compound  space group  system  method  remark  result
Nb₂Pd  P4/nmm, tetragonal  -  AM05  -  density of states within about 0.4 eV of the Fermi level 0.846 states/eV per atom
InSnVBr6  P312  -  DFT (PBEsol)  -  largest spin moment on one atom 1.998 μB
MgRuNiAl  F4̄3m, cubic  -  r2SCAN meta-GGA  -  density of states within about 0.4 eV of the Fermi level 0.402 states/eV per atom
Ba₂La₂CoTe₂O₁₂  R3̄, rhombohedral  neutral interstitial F, cell size N_atoms = 38  HISS  doubtful  calculated widest gap near the Fermi level 1.669 eV
Ga₅AlP₃Sb₃  Pmm2, orthorhombic  neutral vacant P site (site 3 of 3), cell size N_atoms = 24  r2SCAN meta-GGA  doubtful  net spin moment of the cell 0.500 μB; largest spin moment on one atom 0.051 μB
Cd2Zn2SSe3  R3m  As substituting for Se (next to 4 Zn), 1 in 12  r2SCAN meta-GGA  doubtful: the moment doesn't fit the electron count, so bands are partly filled on this k-mesh  net spin moment of the cell 0.556 μB; largest spin moment on one atom 0.127 μB
Ga₃FeN₄  P4̄3m, cubic  -  AM05  not the ground state  largest spin moment on one atom 3.421 μB
V₃Mo₅N₈  P2/m, monoclinic  neutral vacant N site (site 2 of 4), supercell size: 32 atoms, reference: pure elements  optB88-vdW  doubtful: it includes the strain energy of another functional's geometry  formation energy 2.43 eV
YMn₆Ge₆  P6/mmm, hexagonal  (101̄1) surface, film 3.9 angstroms in thickness  DFT (PBEsol)  -  magnetic moment 0.31 μB per atom
HfMnIr₂  Fm3̄m, cubic  Ru incorporated on the Ir sublattice, sublattice concentration 1/16  DFT (PBEsol)  -  substitution energy 0.32 eV
ε-InSe  P-6m2  Sn substituting for Se (site 1 of 2), 1 in 16  rVV10  doubtful: the moment doesn't fit the electron count, so bands are partly filled on this k-mesh  calculated gap between filled and empty levels 0.000 eV
LiSnBr₃  P2₁/m, monoclinic  (010) surface, film 8.6 angstroms in thickness  HISS  -  electron affinity 2.87 eV